Simulation summary

1. amorphous Ta3N5, one He atom, at one cell's bottleneck, in a ring of 4 Ta and 4 N atoms, centred 1.84 Å from the nearest atom of the undisturbed glass, closest contact He to N 2.04 Å, at the transition state: r²SCAN+rVV10 (remark: a learned potential made the glass; bonds of the glass change) Bader effective charge of helium -0.07 e, largest single-atom displacement of the glass network 0.63 Å, deformation energy of the glass 0.29 eV
2. the gas-phase protolysis Ni(Me-amd)2 + HI → Ni(Me-amd)I + HMe-amd, HMe-amd: N,N'-dimethylacetamidine, Me-amd: N,N'-dimethylacetamidinate: collision theory for hard spheres 5 Å across (remark: not checked against measurements; no saddle was found, and the real rate may be far lower; needs a change of spin, so may be far slower) log10 of the upper-bound rate coefficient in cm³/(molecule·s) at the high-pressure limit (HPL) for the triplet route at 100 °C -9.6, log10 of the upper-bound rate coefficient in cm³/(molecule·s) at the high-pressure limit (HPL) for the triplet route at 200 °C -9.6, log10 of the upper-bound rate coefficient in cm³/(molecule·s) at the high-pressure limit (HPL) for the triplet route at 300 °C -9.5, log10 of the upper-bound rate coefficient in cm³/(molecule·s) at the high-pressure limit (HPL) for the triplet route at 400 °C -9.5
3. amorphous In-Zn oxide (In:Zn = 1:5), O atom (bonded to 4 Zn at 1.95 to 2.01 Å), defect-free, quenched sample 6: HSE06 on r²SCAN geometries (remark: such values missed their lab check; a learned potential made the glass) C_Q(¹⁷O) 1.44 MHz
4. gas-phase dissociative electron attachment e⁻ + Mg(EtCp)F → MgF + EtCp⁻: r²SCAN-D4//ωB97X-D3(BJ) (remark: not checked against measurements) minimum energy thermochemically required for the reaction at 0 K 1.70 eV
5. solid C3H9B3Cl9N3Si3 (SMILES Cl[Si](Cl)(Cl)CB1NB(C[Si](Cl)(Cl)Cl)NB(C[Si](Cl)(Cl)Cl)N1), molecular crystal, space group R3c, 2 formula units per primitive cell: r²SCAN-D4//rev-vdW-DF2 (remark: the same calculation in rev-vdW-DF2 missed its lab check on differences between like compounds) E_sub (no ZPE or thermal corrections) 138.3 kJ/mol, heat of sublimation at 298 K 134.0 kJ/mol, D4 dispersion correction to the static sublimation energy 85.8 kJ/mol
6. OH-terminated amorphous SiO₂ (4.1 OH nm⁻²), surface O atom (bonded to H and Si, and to Zn of the adsorbate; donating an H bond to O; 1.2 Å below the adsorbate-free surface's top heavy atom) beside the adsorbed product of the step O-H* + O-ZnMe* → (O)2Zn* + CH4 (earlier: ZnMe2 binds at O-H and loses Me as CH4), coverage 0.69 per nm²: PBEsol ΔSCF on r²SCAN+rVV10 geometries (remark: its lab check passed, but had no case like this; one small patch, and a learned potential made the glass; the surface is metastable, as it has a lower form; the product may have lower forms) binding energy Eb of the oxygen 1s level with respect to the vacuum level of the surface without adsorbates (calibrated to one measured line) 538.56 eV, O 1s core-level shift with respect to the substrate line 0.40 eV
7. single indium vacancy near the interface of fully strained In₀.₅Ga₀.₅As on (001)-oriented InP, 0.8 Å into the InP from interface 1, at a site bonded to 2 As + 2 P: DFT (r2SCAN) (remark: one site in one model; the defect moves or rebonds away from this site; a broken-symmetry spin state; the same calculation in HSE06 missed its lab check) defect effective U parameter centered on charge state -1 -0.20 eV
8. Sc,W:HfO₂, orthorhombic Pbcn, 12.5% Sc + 6.25% W on cation sites, stress-free, one quasi-random Hf26Sc4W2O64 cell: HSE06 on r²SCAN+rVV10 geometries (remark: not checked against measurements) highest occupied state relative to that of the ferroelectric Pca2_1 phase (anion alignment) -0.31 eV, E_CBM − E_CBM(polar Pca21 phase), aligned at the anions 0.27 eV
9. beta-Si₃N₄, Mg–Si defect pair (Mg_Si–Si_N), on the N site with 3 Si neighbours at a mean 1.74 Å, net spin 1 μB at charge -2 and 0 μB at charge -3: r²SCAN + one-dimensional multiphonon theory with HSE06 coupling (remark: the pair isn't bound at some charges; the repulsion is overstated; depends on where the coupling is taken; such values missed their lab check badly, and real capture can be far faster) direct multiphonon-emission cross section for conduction-band electron capture at 300 K, q = -2 6.5e-19 cm²
10. layered hexagonal Al₀.₆₇Sc₀.₃₃N (layers constrained to be planar) co-doped with 8.33% Si on the cation sublattice and 8.33% C on the anion sublattice, stress-free, one quasi-random Al28Sc16Si4C4N44 cell: HSE06 on r²SCAN+rVV10 geometries (remark: not checked against measurements) ΔE relative to wurtzite 139.7 meV per formula unit
11. reaction Rh(acac)(cod)* → Rh(CH3C(O)CHC(CH2)O)(cod)* + H* on Rh(111) precovered with 11.4 Al per nm², 1.57 nm² cell, acac: acetylacetonate, cod: 1,5-cyclooctadiene: harmonic transition-state theory on optB88-vdW//rev-vdW-DF2 (remark: the same calculation in rev-vdW-DF2 missed its lab check on clean surfaces' barriers; the layer has a lower arrangement that the search missed; the surface itself rearranges; the search may have missed a lower arrangement of the layer; may be too fast, as any rise to the separated fragments isn't counted) log10 of the reaction probability per incident gas molecule at 300 °C 0.0
12. wurtzite ZnO, Ag–vacancy defect pair (Ag_Zn–Vac_O), charge +2, spin 1/2, about Cs symmetry, nucleus: O with 4 Zn at 1.96 to 1.97 Å, 5.19 Å from the atom with the most spin: PBEsol on HSE06 geometries Fermi contact hyperfine coupling a_iso of ¹⁷O -2.68 MHz, ¹⁷O dipolar hyperfine coupling T (A∥ = a_iso + 2T) -3.05 MHz, CQ(¹⁷O) -0.70 MHz, net spin within the atom's Voronoi cell 0.018 electrons
13. HfN (space group Fm-3m), Sb migration by the vacancy mechanism, on Hf's site, paired with a vacancy of Hf: PBEsol on r²SCAN geometries (remark: not checked against measurements) vacancy–solute binding energy, positive for attraction 0.08 eV
14. OH-terminated amorphous Al₂O₃ (7.2 OH nm⁻²), F atom (in a molecule with no bond to the surface; bonded to C; F-C 1.31 Å; one of 4 alike) of intact adsorbed hexafluorobutadiene, coverage 0.90 per nm²: HSE06 ΔSCF on r²SCAN+rVV10 geometries (remark: not checked against measurements; one small patch, and a learned potential made the glass; the surface is metastable, as it has a lower form) F 1s core-electron binding-energy shift relative to molecular C₄F₆ in the gas phase, F bound to C at 1.31 Å -1.32 eV
15. SiO2 on Si0.5Ge0.5(001) strained to Si, Si dangling bond (backed by two Si and one Ge, a model of the Pb1 centre) near the interface, 1.0 Å into the Si0.5Ge0.5 from interface 1, total charge -1, reaction: Si-H + H in a bond of the channel → bare Si + H2: r²SCAN + harmonic transition-state theory (remark: one path at one site in one model; the bonds that change differ from those named; only H's modes are counted; no tunnelling; the same calculation in HSE06 missed its lab check) forward H/D kinetic isotope effect at 125 °C 3.5, forward H/D kinetic isotope effect at 400 °C 2.2
16. added oxygen atom in amorphous Mo₃₆Si₁₈N₄₆, in one cell, at the most stable site, with nearby atoms Si 1.67, Mo 2.14, Mo 2.16, Mo 2.46 Å away, without zero-point energy: DFT (r2SCAN) (remark: not checked against measurements; a most stable site has a host atom moved to another place, and a lower one may have been missed; a learned potential made the glass) solution energy per atom at the most stable site relative to triplet O₂ gas -3.58 eV